- MgPtSn (F-43m), (111) surface: r2SCAN activation barrier E_a for dissociative adsorption of H2O(g) calculated with the r2SCAN functional 0.00 eV, kinetic barrier to dissociation of surface-bound H2O with the r2SCAN meta-GGA 0.48 eV, TS energy for H2O bond scission calculated with the r2SCAN meta-GGA -0.32 eV, adsorption energy of the undissociated H2O molecule with the r²SCAN meta-GGA -0.80 eV, r2SCAN dissociative adsorption energy of H2O (adjacent fragments) -1.03 eV
- MgIrSn (F-43m), (111) surface: r2SCAN activation barrier E_a for dissociative adsorption of H2O(g) calculated with the r2SCAN functional 0.00 eV, kinetic barrier to dissociation of surface-bound H2O with the r2SCAN meta-GGA 0.27 eV, TS energy for H2O bond scission calculated with the r2SCAN meta-GGA -0.55 eV, adsorption energy of the undissociated H2O molecule with the r²SCAN meta-GGA -0.82 eV, r2SCAN dissociative adsorption energy of H2O (adjacent fragments) -1.47 eV